Calculated properties

zinc-blende CdS [F-43m] (+2% uniaxial strain along [110], other dimensions held) was studied in r²SCAN, where its mean NN distance equals 2.562 Å, its shortest center-to-vertex distance in the Cd coordination polyhedron equals 2.562 Å and its largest Cd–ligand distance in the first coordination shell equals 2.568 Å.
Within MACE-MPA-0 (machine-learned potential), monoclinic Na$_2$YScSeS$_3$ [Pm] is found to have a cell volume per atom of 23 A^3/atom.
HfV5C3N3 [P3m1] was studied in PBEsol (remark: without LO-TO splitting), where its maximum zone-center phonon frequency (no LO-TO splitting) equals 745 1/cm.
tetragonal scandium arsenate (ScAsO$_4$) [I4$_1$/a] was studied in GW (G0W0 from HSE06), where its calculated band gap E$_g$ equals 6.9 eV.
Within HSE06, tetragonal Sc$_4$BiSb$_3$Te$_4$ [I4mm] (on the lattice of Sc4BiSb3Se4) is found to have a density of states N(E) averaged over approximately E$_F$ ± 0.4 eV of 0.325 states/eV per atom.
tetragonal KAlS$_2$ [P$\bar{4}$m2] was studied in HSE06, where its density equals 2.070 g/cm³, its mean NN distance equals 2.474 Å, its lattice constant a equals 3.769 Å, its c-axis lattice parameter equals 7.353 Å and its avg. NN distance at the K site (4 neighbors) equals 3.038 Å.
tetragonal B$_2$PAs [I$\bar{4}$2d] (-4.5% uniaxial strain along [110]) was studied in r²SCAN, where its calculated band gap E$_g$ equals 0.9 eV.
LaPbO2Cl [P21/m] was studied in HSE06, where its cell volume per atom equals 23 A^3/atom.